Within TASK on r2SCAN+rVV10 geometries, bulk wurtzite Al0.67Sc0.33N (ordered alloy with zigzag chains of the rarer cation, stress-free) (remark: not checked against measurements) is found to have a computed VBM–CBM gap of 3.93 eV.
Within optB86b-vdW, a 5-layer stack of WS2 in AbA BcB AbA BaB AcA stacking (sites lettered from the bottom, anions in capitals) (remark: not checked against measurements) is found to have a computed VBM–CBM gap of 1.10 eV.
Within DD-PBE0 on r2SCAN+rVV10 geometries, rocksalt MgO with 2 Mg replaced by Be in a supercell of 16 formula units (one quasi-random cell, (001) film at 0% biaxial strain, space group Cm) (remark: not checked against measurements) is found to have a computed VBM–CBM gap of 7.84 eV.
Ge-doped t-Hf0.5Zr0.5O2 (P42/nmc, 6.25% Ge on cation sites) (clamped to the polar phase's (111) plane at -1% biaxial strain, in its own lowest orientation, one quasi-random Hf15Zr15Ge2O64 cell) was studied in HSE06 on r2SCAN+rVV10 geometries (remark: not checked against measurements; the tetragonal cell is distorted, and is tetragonal only on average), where its computed VBM–CBM gap (counting any defect levels) equals 5.93 eV.
the polar Pca2₁ phase of Hf0.5Zr0.5O2 with 6.25 cat.% Ce ((001) film at +3% biaxial strain, one quasi-random Hf15Zr15Ce2O64 cell) was studied in DFT-LDA (remark: not checked against measurements), where its computed VBM–CBM gap (counting any defect levels) equals 2.01 eV.
Within r2SCAN+rVV10, Gd–Ti co-doped polar o-phase HfO2 (Pca2_1) with Gd on 6.25% and Ti on 3.12% of cation sites, compensated by vacancies on 1.56% of O sites (stress-free, one quasi-random Hf29Gd2TiO63 cell) (remark: not checked against measurements; 4f levels left out) is found to have a computed VBM–CBM gap (counting any defect levels) of 3.05 eV.
wurtzite AlN containing 8.33 at.% gallium relative to total cations (stress-free, one quasi-random Al44Ga4N48 cell) was studied in HSE (remark: this method missed its lab check), where its computed VBM–CBM gap (counting any defect levels) equals 5.37 eV.
Within HSE06 on r2SCAN+rVV10 geometries, polar orthorhombic (Pca21) HfO2 ((101) film at -2% biaxial strain, uniform polarization reversal through the tetragonal structure) is found to have a computed VBM–CBM gap (at the transition state) of 6.50 eV.
Within HSE06 on r2SCAN+rVV10 geometries, wurtzite GaN containing 8.33 at.% indium relative to total cations ((0001) film at +3% biaxial strain, one quasi-random Ga44In4N48 cell) (remark: this method missed its lab check) is found to have a computed VBM–CBM gap (counting any defect levels) of 2.56 eV.
ZrO2:Y (Pca2₁, 6.25% cation-site substitution, 1.56% of O sites vacant for charge balance) ((001) film at +1% biaxial strain, one quasi-random Zr30Y2O63 cell) was studied in HSE06 on r2SCAN+rVV10 geometries (remark: not checked against measurements), where its computed VBM–CBM gap (counting any defect levels) equals 4.82 eV.
Within DFT-LDA, B3-type GaN with cation-site occupancies of 12.5% Zn and 12.5% Zr (stress-free, one quasi-random Ga36Zn6Zr6N48 cell) (remark: the same calculation in HSE06 missed its lab check) is found to have a computed VBM–CBM gap (counting any defect levels) of 1.62 eV.
polar orthorhombic (Pca21) HfO2 with Sc on 12.5% of the cation sites and Ta on 12.5% of the cation sites (stress-free, one quasi-random Hf24Sc4Ta4O64 cell, uniform polarization reversal through the tetragonal structure) was studied in HSE06 on r2SCAN+rVV10 geometries (remark: the tetragonal structure is distorted), where its computed VBM–CBM gap (at the transition state) equals 5.46 eV.
Within DD-PBE0 on r2SCAN+rVV10 geometries, anatase TiO2 with 1 Si for Ti in 16 formula units (stress-free, space group P-4m2) (remark: not checked against measurements) is found to have a computed VBM–CBM gap of 3.35 eV.
layered hexagonal (held flat) Al0.75Sc0.25N with O on 6.25% of the anion sites and compensating vacancies on 2.08% of the cation sites (stress-free, one quasi-random Al35Sc12N45O3 cell) was studied in HSE06 on r2SCAN+rVV10 geometries (remark: this method missed its lab check), where its computed VBM–CBM gap (counting any defect levels) equals 3.38 eV.
Within GGA-PBEsol, (Ca, Ta)-codoped w-AlN with Ca on 16.7% and Ta on 8.33% of cation sites (stress-free, one quasi-random Al36Ca8Ta4N48 cell) (remark: the same calculation in HSE06 missed its lab check) is found to have a computed VBM–CBM gap (counting any defect levels) of 1.69 eV.
Within HSE06 on r2SCAN+rVV10 geometries, magnesium-doped HfO2, monoclinic P21/c polymorph, 6.25% cation-site substitution, 3.12% of O sites vacant as compensation (clamped to the polar phase's (111) plane at 0% biaxial strain, in its own lowest orientation, one quasi-random Hf30Mg2O62 cell) (remark: not checked against measurements; the monoclinic phase is strongly distorted) is found to have a computed VBM–CBM gap (counting any defect levels) of 5.58 eV.
non-polar orthorhombic Hf0.5Zr0.5O2 (space group Pbcn) doped with 3.12 cat.% Co and charge-balanced by oxygen vacancies on 1.56% of oxygen sites (stress-free, one quasi-random Zr16Hf15CoO63 cell) was studied in HSE06 on r2SCAN+rVV10 geometries (remark: not checked against measurements), where its computed VBM–CBM gap (counting any defect levels) equals 3.72 eV.
Within HSE, (Ca, Ta)-codoped w-GaN with Ca on 25% and Ta on 12.5% of cation sites (stress-free, one quasi-random Ga30Ca12Ta6N48 cell) (remark: this method missed its lab check) is found to have a computed VBM–CBM gap (counting any defect levels) of 2.35 eV.
Al0.83Sc0.17N:Lu (16.7 cat%), layered hexagonal structure with the layers fixed flat (stress-free, one quasi-random Al32Sc8Lu8N48 cell) was studied in GGA-PBEsol (remark: the same calculation in HSE06 missed its lab check), where its computed VBM–CBM gap (counting any defect levels) equals 1.54 eV.
Within HSE06 on r2SCAN+rVV10 geometries, rutile TiO2 with 3 Sn for Ti in 8 formula units (one quasi-random cell, stress-free, space group Imm2) (remark: not checked against measurements; functionals give different space groups) is found to have a computed VBM–CBM gap of 3.57 eV.
Within GGA-PBEsol, the P21/c monoclinic phase of HfO2 with Ti dopants occupying 25% of cation sites (stress-free, one quasi-random Hf24Ti8O64 cell) (remark: not checked against measurements) is found to have a computed VBM–CBM gap (counting any defect levels) of 2.72 eV.
Within DD-PBE0 on r2SCAN+rVV10 geometries, perovskite CaTiO3 with 6 Ti replaced by Sn in a supercell of 8 formula units (one quasi-random cell, stress-free, space group P21) (remark: not checked against measurements) is found to have a computed VBM–CBM gap of 5.16 eV.
a (001) superlattice composed of the perovskites SrTiO3 and CaZrO3 (1 and 1 cation planes in turn, stress-free, space group Pc) was studied in HSE06 on r2SCAN+rVV10 geometries (remark: not checked against measurements), where its computed VBM–CBM gap equals 4.42 eV.
Hf0.5Zr0.5O2 + 6.25 at.% Al (cation basis), orthorhombic Pbca, antipolar, with 1.56% of O sites empty to balance the dopant charge (clamped to the polar phase's (111) plane at 0% biaxial strain, in its own lowest orientation, one quasi-random Hf15Zr15Al2O63 cell) was studied in r2SCAN+rVV10 (remark: not checked against measurements), where its computed VBM–CBM gap (counting any defect levels) equals 4.19 eV.
Within DD-PBE0 on r2SCAN+rVV10 geometries, rutile TiO2 ((100) film at -0.5% biaxial strain, space group Pnnm) (remark: not checked against measurements) is found to have a computed VBM–CBM gap of 3.02 eV.
Within HSE06 on r2SCAN+rVV10 geometries, polar orthorhombic (Pca21) ZrO2 with Y on 6.25% of the cation sites and Ta on 6.25% of the cation sites ((001) film at +2% biaxial strain, one quasi-random Zr28Y2Ta2O64 cell) (remark: not checked against measurements) is found to have a computed VBM–CBM gap (counting any defect levels) of 5.29 eV.
Mg-substituted wurtzite ZnO (50% of all cation sites) with substitution limited to every second c-plane cation layer (stress-free, Zn24Mg24O48 cell, lowest unconstrained path found for polarization reversal in 48 formula units) was studied in HSE06 on r2SCAN+rVV10 geometries, where its computed VBM–CBM gap (at the transition state) equals 3.49 eV.
Within r2SCAN+rVV10, wurtzite AlN with Zn on 16.7% of the cation sites and Ge on 16.7% of the cation sites (stress-free, one quasi-random Al32Zn8Ge8N48 cell) (remark: the same calculation in HSE06 missed its lab check) is found to have a computed VBM–CBM gap (counting any defect levels) of 2.27 eV.
AlN:Lu (16.7 cat%), layered hexagonal structure with the layers fixed flat (stress-free, one quasi-random Al40Lu8N48 cell) was studied in GGA-PBEsol (remark: the same calculation in HSE06 missed its lab check), where its computed VBM–CBM gap (counting any defect levels) equals 2.29 eV.
the polar Pca2₁ phase of ZrO2 with 6.25 cat.% Ge ((001) film at 0% biaxial strain, one quasi-random Zr30Ge2O64 cell, uniform polarization reversal with the polar and spacer layers swapping roles) was studied in HSE06 on r2SCAN+rVV10 geometries, where its computed VBM–CBM gap (at the transition state) equals 5.68 eV.
the 180° domain wall on (10-10) in wurtzite AlN (the zigzag inversion boundary IDB*, at +5% biaxial strain across the polar axis) was studied in r2SCAN+rVV10 (remark: not checked against measurements; small changes of the gap are unreliable), where its computed VBM–CBM gap (of a single domain, on the supercell's k-mesh) equals 3.86 eV, its computed VBM–CBM gap (with the walls, on the supercell's k-mesh) equals 3.77 eV, its ΔEv (relative to single domain) equals 0.06 eV and its conduction-band edge shift relative to a single domain equals -0.03 eV.
Within HSE06 on r2SCAN+rVV10 geometries, the polar Pca2₁ phase of HfO2 with 6.25 cat.% Ti ((111) film at -3% biaxial strain, one quasi-random Hf30Ti2O64 cell, lowest unconstrained path found for polarization reversal in 32 formula units) is found to have a computed VBM–CBM gap (at the transition state) of 4.80 eV.